DFT results

## bare GaAs(110), Hf atom (bonded to 4 Cl, and to 2 As and Ga of the surface) of intact adsorbed HfCl4, coverage 0.74 per nm²
PBEsol ΔSCF on r²SCAN+rVV10 geometries results
remark: its lab check passed, but had no case like this; its calibration, in a metal, may not carry over; less sure, as electrons probably drifted into a level that the hole pulls down; less sure for a transition metal in a compound
hafnium 4f7/2 ionisation energy referred to the adsorbate-free surface's vacuum level after calibration against a single measured line: 21.72 eV